First-principles data

At the r²SCAN level, CaScIn2 (P4/mmm) shows an intensity reflection coefficient at 450 nm of 57 %, an intensity reflection coefficient at 550 nm of 60 %, an intensity reflection coefficient at 633 nm of 56 % and an intensity reflection coefficient at 650 nm of 56 %.

According to r²SCAN, PtGe₂ (P1̄) has an intensity reflection coefficient at 450 nm of 52 %, an intensity reflection coefficient at 550 nm of 53 %, an intensity reflection coefficient at 633 nm of 54 % and an intensity reflection coefficient at 650 nm of 54 %.